Calculated properties

Task: estimate the DFT-PBE result for InGaAl2O6 (R3).
Answer: m_e* 0.29 m_e

Task: estimate the DFT-PBEsol result for AlB₅N₆ (R3, rhombohedral) (at 6 GPa).
Answer: m_e* 0.45 m_e

When Mg2Ge (Fm-3m) at ambient pressure is measured, the electron mass is 0.18 m_e.
Q: What does DFT-PBE give for antifluorite Mg₂Ge (at 2 GPa)?
A: The m_e* is 0.22 m_e.

Q: What does DFT-PBE give for ZnCdMg4O6 (Cm)?
A: The m_e* is 0.25 m_e.

Task: estimate the DFT (LDA) result for InGaAlSb3 (Cm).
Answer: m_e* 0.03 m_e

Task: estimate the AM05 result for SnZrSr₂O₆ (P4/m, tetragonal).
Answer: m_e* 0.44 m_e

Q: What does DFT-PBEsol give for ScCa₂SbO₆ (I4/m, tetragonal)?
A: The m_e* is 0.61 m_e.

Q: What does RPBE give for ReAgO₄ (I4₁/a, tetragonal)?
A: The m_e* is 1.08 m_e.

Measurements on SiO2 (amorphous) find an electron mass of 0.5 m_e (film, tunnelling effective mass, thermally grown thin oxide, Fowler-Nordheim tunnelling).
Task: estimate the revPBE result for SiO₂ (P6₃22, hexagonal) (-1.2% biaxial strain in the (0001) plane).
Answer: m_e* 4.48 m_e

Task: estimate the mBJ result for ordered Mg₀.₅Cd₀.₅O (P4/nmm, tetragonal).
Answer: m_e* 0.37 m_e

Task: estimate the DFT-PBE result for monoclinic ZrO₂ (+1.5% biaxial strain in the (001) plane) (remark: doubtful).
Answer: m_e* 1.66 m_e

Q: What does DFT (LDA) give for GeC₃O₈ (C2, monoclinic)?
A: The m_e* is 0.90 m_e.

Task: estimate the DFT-PBE result for AlScO₃ (R3c, rhombohedral) (remark: doubtful).
Answer: m_e* 2.87 m_e

Task: estimate the DFT-PBE result for GeTiO₄ (P-4m2, tetragonal).
Answer: m_e* 0.38 m_e

Task: estimate the DFT-PBEsol result for ordered Mg₀.₇₅Zn₀.₂₅O (C2/m, monoclinic) (-3.6% biaxial strain in the (001) plane, other dimensions held).
Answer: m_e* 0.34 m_e

Q: What does DFT-PBE give for AlGaIn₂O₆ (R3, rhombohedral)?
A: The m_e* is 0.21 m_e.

Task: estimate the DFT-r2SCAN result for ScAl3O6 (R3).
Answer: m_e* 2.62 m_e

Q: What does DFT-r2SCAN give for AlCd₂AgTe₄ (P1, triclinic)?
A: The m_e* is 0.11 m_e.

When SnO2 (P42/mnm) is measured, the electron mass is 0.3 m_e (density-of-states).
Q: What does vdW-DF give for anatase-type SnO₂?
A: The m_e* is 0.16 m_e.

Q: What does PBE+D3(BJ) give for In₆Se₅S (Cm, monoclinic)?
A: The m_e* is 0.08 m_e.

Task: estimate the r2SCAN+D3(BJ) result for ZnSn₂CdO₄ (P4/nmm, tetragonal) (remark: doubtful).
Answer: m_e* 0.45 m_e

Q: What does DFT (LDA) give for In2Ge2O7 (Fd-3m) (+2% biaxial strain in the (001) plane, other dimensions held)?
A: The m_e* is 0.18 m_e.

Q: What does DFT-r2SCAN give for YSc2InN4 (Pmm2)?
A: The m_e* is 0.31 m_e.

Task: estimate the r2SCAN+rVV10 result for MgSnO₂ (P4mm, tetragonal).
Answer: m_e* 0.49 m_e

Task: estimate the DFT-r2SCAN result for AlB₂N₃ (Cmc2₁, orthorhombic) (at 12 GPa).
Answer: m_e* 0.83 m_e

Q: What does DFT-PBE give for Ga₂YLaO₆ (P4/mmm, tetragonal) (at 6 GPa)?
A: The m_e* is 0.56 m_e.

Task: estimate the mBJ result for GaIn₃AsSb₃ (Cm, monoclinic).
Answer: m_e* 0.03 m_e

Q: What does DFT-PBEsol give for TiHfSr₂O₆ (Pmm2, orthorhombic) (remark: doubtful)?
A: The m_e* is 1.65 m_e.

Task: estimate the DFT-PBEsol result for InLaBaO₄ (I4mm, tetragonal).
Answer: m_e* 0.65 m_e

Q: What does DFT-PBE give for Fe₂BiLaO₆ (R3, rhombohedral) (remark: doubtful)?
A: The m_e* is 3.39 m_e.

Q: What does DFT-PBEsol give for MgZn7O8 (Pm) (-1.5% uniaxial strain along [001], other dimensions held)?
A: The m_e* is 0.16 m_e.

Q: What does DFT-PBE give for ordered ZnS₀.₆Se₀.₄ (R3m, rhombohedral) (at 1 GPa)?
A: The m_e* is 0.15 m_e.